| Compound | Symmetry | System | Theory | Remark | Result | lab value |
|---|---|---|---|---|---|---|
| TaMoS2Te2 | P-6m2, hexagonal | Sc dopant on a Mo site, 1/4 substitution | PET-MAD-S 1.6 (machine-learned potential) | doubtful: it includes the strain energy of another functional's geometry | substitution energy -1.63 eV | - |
| MgTiO3 | C2/m | - | DFT (PBE) | - | mean distance from Ti to its nearest neighbour 1.764 Å | - |
| NaCl-type LiI | - | (110) surface, 4.3 Å thick | HSE06@PBE | - | ionization potential 6.74 eV | LiI (Fm-3m): ionisation energy = 7.3 eV (photoemission threshold) |
| Hg2Zn3S4Se | Imm2, orthorhombic | - | DFT-LDA | - | electron effective mass 0.07 m_e | - |
| CoNiSi2 | Pmc21, orthorhombic | - | DFT (PBEsol) | - | volume 11.6 Å³/atom | - |
| Mg3In2SiO8 | Cm | - | rSCAN | - | theoretical band gap 2.78 eV | - |
| monoclinic HfO2 | P21/c, monoclinic | (001) surface, 5.2 Å thick | DFT (PBE) | - | electron affinity 2.88 eV | HfO2 (phase not stated): electron affinity = 2.5 eV |
| Ti2TaNbO8 | Pm, monoclinic | - | SevenNet-l3i5 (machine-learned potential) | - | volume 11.5 Å³/atom | - |
| W2Mo2Se5Te3 | P3m1, trigonal | neutral Se vacancy (site 4 of 5), 36-atom supercell, elemental reference states | vdW-DF-C09 | doubtful: it includes the strain energy of another functional's geometry | formation energy 3.89 eV | - |
| full-Heusler Co2FeAl | - | (110) surface, 6.0 Å thick | DFT (PBEsol) | - | magnetic moment 1.22 μB/atom | - |
| RbAu4In2 | I4/mcm, tetragonal | (101) surface, 15.1 Å thick | DFT (PBEsol) | - | surface energy 0.66 J/m2 | - |
| 1T-TiSSe | P3m1 | sheet, 1 layer | r2SCAN meta-GGA | - | density of states within about 0.2 eV of the Fermi level 0.177 states/eV per atom | - |